r2SCAN+rVV10 predicts that N2Nb3 [R-3c] has a volume per atom of 12.4 Å³ per atom.
HSE06 + spin-orbit coupling gives the junction between Hg0.0625Zn0.9375Te and MgS on a (001) Zn0.52Cd0.48Se substrate a CBO (MgS relative to Hg0.0625Zn0.9375Te) of -0.0194 eV, a VBO (Hg0.0625Zn0.9375Te relative to MgS) of 2.50 eV, a computed band gap Eg of Hg0.0625Zn0.9375Te of 1.81 eV and a computed band gap Eg of MgS of 4.29 eV.
r2SCAN+rVV10 with HSE06 band edges predicts that P42/mnm MgSb2O6(100) on P42/mnm SnO2(100) has a VBO (MgSb2O6 relative to SnO2) of -0.119 eV and a CBO (MgSb2O6 relative to SnO2) of 0.300 eV.
r2SCAN+rVV10 gives monolayer HfSe2 on IrO2(110) an ideal work of separation (unrelaxed) of 0.407 J m-2, an interlayer distance of 2.25 Å, a work function Φ of the contact of 6.02 eV and a ΔE_vac on adding the sheet of -0.412 eV.
r2SCAN+rVV10 gives Sc2O3 (100) grown on SrCO3 (101) an ideal work of separation (W_sep) of 1.14 J m-2, a shortest nearest-neighbor distance across the interface of 2.17 Å and an interface dipole of 0.612 eV.
r2SCAN+rVV10 with HSE06 band edges gives InSe on CdPSe3 (remark: this method failed a lab check: barrier for holes) a VBO (CdPSe3 relative to InSe) of 0.223 eV.
HSE06 + spin-orbit coupling predicts that InAs0.5P0.5/In0.3125Al0.6875As on InP(001) has a CBO (In0.3125Al0.6875As relative to InAs0.5P0.5) of 0.728 eV, a VBO (InAs0.5P0.5 relative to In0.3125Al0.6875As) of 0.147 eV, a computed band gap Eg of InAs0.5P0.5 of 0.834 eV and a computed band gap Eg of In0.3125Al0.6875As of 1.71 eV.
r2SCAN+rVV10 with HSE06 band edges predicts that the tetragonal GeO2 (110)/cubic ZrO2 (110) heterojunction has a VBO (GeO2 relative to ZrO2) of 0.191 eV and a CBO (GeO2 relative to ZrO2) of -1.05 eV.
r2SCAN+rVV10 with HSE06 band edges predicts that Pm-3m KMgH3(110) on P63/mmc MoS2(0001) has a VBO (KMgH3 relative to MoS2) of -0.328 eV and a CBO (KMgH3 relative to MoS2) of 1.84 eV.
r2SCAN+rVV10 gives Sr2NBr (0001) grown on ZrSiO4 (100) an ideal work of separation (W_sep) of 0.186 J m-2, a shortest nearest-neighbor distance across the interface of 3.07 Å and an interface dipole of -0.222 eV.
r2SCAN+rVV10 predicts that Ag (111) grown on MgTe (10-10) (remark: this method failed a lab check: work of separation) has an ideal work of separation (W_sep) of 0.832 J m-2.
r2SCAN+rVV10 with HSE06 band edges predicts that P42/mnm MgF2(110) on P63mc CdS(10-10) has a VBO (MgF2 relative to CdS) of -4.11 eV and a CBO (MgF2 relative to CdS) of 3.33 eV.
r2SCAN with hybrid band edges predicts that the 4H-SiC/a-Sc0.7Y0.3O1.5 interface (remark: a learned potential made the glass; this method failed a lab check: barrier for electrons) has a CBO (Sc0.7Y0.3O1.5 relative to 4H-SiC) of 0.437 eV.
r2SCAN+rVV10 predicts that Y2C (0001) grown on LaSb (100), fit 2 has an ideal work of separation (W_sep) of 1.61 J m-2, a shortest nearest-neighbor distance across the interface of 3.19 Å and a ΔΦ (Y2C relative to LaSb) of -0.00821 eV.
r2SCAN+rVV10 predicts that NbC (100) grown on NaI (100) has a shortest nearest-neighbor distance across the interface of 3.33 Å and an interface dipole of 0.674 eV.
r2SCAN+rVV10 gives Ba3SnO (110) grown on CuAl (11-2) an ideal work of separation (W_sep) of 1.14 J m-2, a shortest nearest-neighbor distance across the interface of 2.77 Å and a ΔΦ (Ba3SnO relative to CuAl) of -2.51 eV.